| Formula | Space group | Case | Theory | Remark | Result |
|---|---|---|---|---|---|
| CaCu2Pd2Zn2 | Imm2 | - | r²SCAN | - | average DOS within approximately ±0.4 eV of the Fermi level 0.273 states/eV per atom; mixing enthalpy with respect to I4/mmm CaCu4Zn2 and I4/mmm CaPd4Zn2 -51.68 meV/atom |
| Zn3S2Te | P3m1 | (11-20) surface, 7.9 Å film | optB88-vdW | doubtful: it includes the strain energy of another functional's geometry | surface energy γ 0.44 J m⁻² |
| Nb3Al5 | P4/mmm | - | r2SCAN+SOC | - | average DOS within approximately ±0.4 eV of the Fermi level 0.400 states/eV per atom |
| Rh2ZnGe(110) surface | Fm-3m | 10.6 Å slab | HSE06 | - | E_vac − EF 4.79 eV |
| HfS2(001) surface | Fd-3m | 5.1 Å slab | PBEsol | - | CBM depth below vacuum 4.56 eV |
| GaAlS2Se | Cmc21 | - | rev-vdW-DF2 | - | average electron effective mass 0.21 mₑ |
| BaPt2Zn4 | - | (100)-oriented slab, approximately 8 Å thick, indexed in the ordered unit cell, with Mg on the outermost Zn sites | r²SCAN | - | E_vac − EF 3.42 eV |
| Nb2V3Ru3 | Cmmm | - | PET-OMat-S (machine-learned potential) | - | polycrystalline transverse sound velocity 3.189 km s⁻¹; Debye temperature ΘD from the average sound velocity 432.9 K |
| Ba2IrO3(010) surface | Immm | 6.0 Å slab | HSE06 | - | calculated Eg 0.00 eV |
| K2Ir2TeSe3 | Cm | - | optB88-vdW | doubtful: it includes the strain energy of another functional's geometry | E_f -0.58 eV per atom |
| FePdSb4 | P21/c | (010) surface, 12.7 Å film | WC | doubtful: it includes the strain energy of another functional's geometry | surface energy γ 0.70 J m⁻² |
| Mo3Se3I | R-3 | - | HISS | - | average DOS within approximately ±0.4 eV of the Fermi level 0.396 states/eV per atom |